{"formula": "AlCl₃F on Al-terminated Al₃Ta(110)", "xc": "r²SCAN+rVV10//rev-vdW-DF2", "remark": "the same calculation in rev-vdW-DF2 missed its lab check", "formation energy referenced to solid Al and gas-phase HCl, HF and H₂ [eV]": -7.50}
{"formula": "Mo(NH₂)F₂ adsorbate on the mixed molybdenum/nitrogen termination of beta-Mo₂N(001)", "xc": "rev-vdW-DF2", "remark": "this method missed its lab check", "formation energy referenced to solid Mo and gas-phase HF, NH₃ and H₂ [eV]": -3.19}
{"formula": "C₂H₅/Ir(111)", "xc": "RPBE//rev-vdW-DF2", "remark": "the same calculation in rev-vdW-DF2 missed its lab check", "formation energy w.r.t. CH₄(g) + H₂(g) [eV]": 1.58}
{"formula": "a-InGaZnO (In:Ga:Zn = 2:1:3) with one O atom replaced by N", "case": "at an O site originally bonded to Zn at 1.85 Å, Zn at 2.10 Å, In at 2.15 Å, Fermi level at the conduction band minimum, against ½N2 and ½O2", "xc": "HISS", "remark": "a learned potential made the glass; not checked against measurements, and a related check on crystals missed; one site in one model", "defect formation energy, q = +1 [eV]": 5.50, "defect formation energy, q = -1 [eV]": 3.68}
{"formula": "SiFCH₃ on Si-terminated NbSi₂(101̄2)", "xc": "r²SCAN+rVV10//rev-vdW-DF2", "remark": "the same calculation in rev-vdW-DF2 missed its lab check", "formation energy with CH₄(g), SiH₄(g), HF(g) and H₂(g) as reference species [eV]": -1.53}
{"formula": "one added water molecule (whole or as two hydroxyls) in amorphous InGaZnO4 (cooled at 3 K/ps)", "case": "mean over sites beside voids, Fermi level at the conduction band minimum, against water vapour", "xc": "DD-PBE0", "remark": "a learned potential made the glass; not checked against measurements, and a related check on crystals missed; without dispersion", "formation energy (charge 0, as two hydroxyls) [eV]": -0.93, "formation energy (charge 0, as a whole molecule) [eV]": -0.28}
{"formula": "H(ads) on Ru(0001) predosed with O to 12.6 atoms per nm²", "case": "1.59 nm² cell", "xc": "optB88-vdW//rev-vdW-DF2", "remark": "the same calculation in rev-vdW-DF2 missed its lab check on clean surfaces", "formation energy with H₂(g) as the reference state [eV]": -0.05}
{"formula": "amorphous indium zinc oxide (In:Zn = 1:5 in atomic ratio) with interstitial oxygen", "case": "at a site where it rests at charge 0 as a peroxide ion, with O bonded to In at 2.16 Å, In at 2.21 Å, and O bonded to Zn at 1.97 Å, Zn at 2.00 Å, Fermi level at the conduction band minimum, against ½O2", "xc": "HSE06", "remark": "a learned potential made the glass; not checked against measurements, and a related check on crystals missed; one site in one model", "defect formation energy, q = 0 [eV]": 0.67, "defect formation energy, q = -2 [eV]": -0.86}
{"formula": "CH₃CH on Al-terminated Al₃Ti(110)", "xc": "r²SCAN+rVV10//rev-vdW-DF2", "remark": "the same calculation in rev-vdW-DF2 missed its lab check", "formation energy w.r.t. CH₄(g) + H₂(g) [eV]": 1.78}
{"formula": "one added water molecule (whole or as two hydroxyls) in amorphous In-Ga oxide (In:Ga = 3:1)", "case": "at a site beside a void where it rests at charge 0 as two hydroxyls, with O bonded to Ga at 2.17 Å, In at 2.21 Å, In at 2.29 Å, and O bonded to In at 2.16 Å, In at 2.19 Å, In at 2.35 Å, Fermi level at the conduction band minimum, against water vapour", "xc": "HSE06", "remark": "a learned potential made the glass; not checked against measurements, and a related check on crystals missed; without dispersion; one site in one model", "defect formation energy, q = 0 [eV]": -1.44}
{"formula": "Al(CH₃CH(CH₂)CH₃)2Cp/IrAl(110) (Al/Ir termination)", "xc": "r²SCAN+rVV10//rev-vdW-DF2", "remark": "the same calculation in rev-vdW-DF2 missed its lab check", "energy of formation from gaseous Al(CH₃CH(CH₂)CH₃)2Cp [eV]": -3.90, "formation energy with Al(s), CH₄(g) and H₂(g) as reference states [eV]": 8.36}
{"formula": "self-trapped holes (a peroxide at charge +2) in amorphous In-Ga oxide (In:Ga = 2:1)", "case": "on atoms within a few Å of an O site at the top of the valence band, originally bonded to Ga at 1.88 Å, In at 2.09 Å, In at 2.55 Å, Fermi level at the conduction band minimum, against the perfect film", "xc": "HSE06 (relaxed in HSE06)", "remark": "a learned potential made the glass; not checked against measurements, and a related check on crystals missed; one site in one model", "defect formation energy, q = +2 [eV]": 2.28, "defect formation energy, q = +1 [eV]": 1.52}
{"formula": "cyclo[CCH₂CH₂CH(O)CHCH₂CH₂CH]* on Rh(211)", "xc": "r²SCAN+rVV10//rev-vdW-DF2", "remark": "the same calculation in rev-vdW-DF2 missed its lab check; the slab's lower magnetic state isn't used", "reaction energy to form it from the gases H₂O, CH₄ and H₂ [eV]": 7.35}
{"formula": "BHOC(CH₃)(CHC(CH₃)(O)) on Mo(110)", "xc": "rev-vdW-DF2", "remark": "this method missed its lab check", "formation energy with BH₃(g), H₂O(g), CH₄(g) and H₂(g) as reference species [eV]": 0.74}
{"formula": "S vacancy in the near-interface region of amorphous Al₂O₃ on a single MoS₂ layer", "case": "1.5 Å into the monolayer MoS2 from interface 2, at a site bonded to 3 Mo, Fermi level at the VBM of monolayer MoS2, against orthorhombic S8", "xc": "HISS", "remark": "one site in one model; a nearby site is lower; a lower state of another sort isn't counted; a broken-symmetry spin state; not checked against measurements", "formation energy (q = -1) [eV]": 4.36}
{"formula": "N on O's site in amorphous In-Ga-Zn oxide (In:Ga:Zn = 4:1:1)", "case": "at an O site originally bonded to In at 2.07 Å, In at 2.10 Å, In at 2.23 Å, Fermi level at the conduction band minimum, against ½N2 and ½O2", "xc": "r²SCAN", "remark": "a learned potential made the glass; not checked against measurements, and a related check on crystals missed; one site in one model", "defect formation energy, q = +1 [eV]": 4.59, "defect formation energy, q = -1 [eV]": 4.61}
{"formula": "amorphous indium gallium oxide (In:Ga = 1:2 in atomic ratio) with interstitial oxygen", "case": "at a site where it rests at charge 0 as a peroxide ion, with O bonded to Ga at 1.95 Å, In at 2.25 Å, and O bonded to Ga at 1.97 Å, In at 2.30 Å, Fermi level at the conduction band minimum, against ½O2", "xc": "HISS", "remark": "a learned potential made the glass; not checked against measurements, and a related check on crystals missed; one site in one model; includes a lasting rearrangement of the glass", "defect formation energy, q = -2 [eV]": -2.33}
{"formula": "CH₂C/Co(0001)", "xc": "RPBE//rev-vdW-DF2", "remark": "the same calculation in rev-vdW-DF2 missed its lab check", "formation energy w.r.t. CH₄(g) + H₂(g) [eV]": 2.82}
{"formula": "NH on Si-terminated NiSi₂(111)", "xc": "r²SCAN+rVV10//rev-vdW-DF2", "remark": "the same calculation in rev-vdW-DF2 missed its lab check", "formation energy w.r.t. NH₃(g) + H₂(g) [eV]": 0.58}
{"formula": "CHNC on Ni-terminated delta-Ni₂Si(100) (axes b < a < c)", "xc": "RPBE//rev-vdW-DF2", "remark": "the same calculation in rev-vdW-DF2 missed its lab check", "reaction energy to form it from the gases CH₄, NH₃ and H₂ [eV]": 4.84}
{"formula": "CHOH adsorbed on Cu(111)", "xc": "r²SCAN+rVV10//rev-vdW-DF2", "remark": "the same calculation in rev-vdW-DF2 missed its lab check", "reaction energy to form it from the gases CH₄, H₂O and H₂ [eV]": 2.55}
{"formula": "F dopant at the O site of amorphous Ga-Zn-O with cation ratio Ga:Zn = 2:1", "case": "at an O site originally bonded to Ga at 1.85 Å, Ga at 2.03 Å, Zn at 2.12 Å, Zn at 2.15 Å, Fermi level at the conduction band minimum, against ½F2 and ½O2", "xc": "HISS", "remark": "a learned potential made the glass; not checked against measurements; one site in one model", "defect formation energy, q = +1 [eV]": -0.10}
{"formula": "H_i near the a-HfO₂/1L-MoS₂ interface", "case": "0.3 Å into the monolayer MoS2 from interface 1, bonded to 1 O at charge +1, bonded to 1 Hf at charge -1, Fermi level at the VBM of monolayer MoS2, against H2 molecules", "xc": "HISS", "remark": "one site in one model; not checked against measurements", "formation energy (q = +1) [eV]": -2.77}
{"formula": "amorphous indium gallium zinc oxide (In:Ga:Zn = 5:1:6 in atomic ratio) with interstitial fluorine", "case": "at a site where it rests at charge -1 as a fluoride ion, with F bonded to Zn at 1.95 Å, Zn at 2.10 Å, Zn at 2.32 Å, Fermi level at the conduction band minimum, against ½F2", "xc": "DD-PBE0", "remark": "a learned potential made the glass; not checked against measurements; one site in one model", "defect formation energy, q = -1 [eV]": -3.27}
{"formula": "interstitial C near the interface of SiO2 on the polar faces of 4H-SiC", "case": "4.5 Å into the amorphous SiO2 from interface 2, the C face, (000-1), of 4H-SiC against SiO2, bonded to 1 O + 1 Si at charge +2, bonded to 1 O + 2 Si at charge -2, Fermi level at the VBM of 4H-SiC, against graphite", "xc": "HISS", "remark": "one site in one model; includes a wider rearrangement of the stack; probably a metastable form; not converged with the cell's size; not checked against measurements", "formation energy (q = +2) [eV]": 3.86}
{"formula": "one added water molecule (whole or as two hydroxyls) in amorphous In-Zn oxide (In:Zn = 5:1)", "case": "at a site beside a void where it rests at charge 0 as two hydroxyls, with O bonded to In at 2.25 Å, In at 2.33 Å, In at 2.36 Å, and O bonded to In at 2.18 Å, In at 2.28 Å, In at 2.35 Å, Fermi level at the conduction band minimum, against water vapour", "xc": "DD-PBE0", "remark": "a learned potential made the glass; not checked against measurements, and a related check on crystals missed; without dispersion; one site in one model", "defect formation energy, q = 0 [eV]": -1.38}
{"formula": "Hf(NH3)CpCl2 adsorbed on Hf/N-terminated HfN(100)", "xc": "rev-vdW-DF2", "remark": "this method missed its lab check; the program warned about an electronic state; some starts fell apart, so it may be short-lived", "ΔE_form, energy zero set by solid Hf and CH₄, HCl, NH₃ and H₂ gases [eV]": -1.00}
{"formula": "Al/Ni-terminated NiAl(110) with adsorbed AlCl₂", "xc": "RPBE//rev-vdW-DF2", "remark": "the same calculation in rev-vdW-DF2 missed its lab check", "formation energy with Al(s), HCl(g) and H₂(g) as reference states [eV]": -2.75}
{"formula": "F dopant at the O site of amorphous In-Ga-O with cation ratio In:Ga = 1:5", "case": "at an O site originally bonded to Ga at 1.89 Å, Ga at 1.93 Å, Ga at 2.06 Å, Ga at 2.28 Å, Fermi level at the conduction band minimum, against ½F2 and ½O2", "xc": "r²SCAN", "remark": "a learned potential made the glass; not checked against measurements; one site in one model; includes a lasting rearrangement of the glass", "defect formation energy, q = +1 [eV]": -1.19}
{"formula": "a-InGaZnO (In:Ga:Zn = 2:2:1) with one O atom replaced by N", "case": "at an O site originally bonded to Ga at 1.83 Å, Ga at 1.99 Å, In at 2.14 Å, Fermi level at the conduction band minimum, against ½N2 and ½O2", "xc": "r²SCAN", "remark": "a learned potential made the glass; not checked against measurements, and a related check on crystals missed; a single hole may be bound too weakly; one site in one model", "defect formation energy, q = 0 [eV]": 4.46}
{"formula": "SiH₂F/W(110)", "xc": "RPBE//rev-vdW-DF2", "remark": "the same calculation in rev-vdW-DF2 missed its lab check", "reaction energy to form it from the gases HF, SiH₄ and H₂ [eV]": -2.82}
{"formula": "molybdenum monocarbide (MoC)", "sg": "P6̄m2, hexagonal", "case": "neutral C vacancy", "xc": "optB86b-vdW on r²SCAN geometries", "remark": "not checked against measurements", "E_f (diamond reference) [eV]": 2.12}